First-principles data

crystal & space group & theory & effective mass of electrons [m_e] \\
\hline
NaLi3O2 & P-4m2 & rMGGAC & 0.65 \\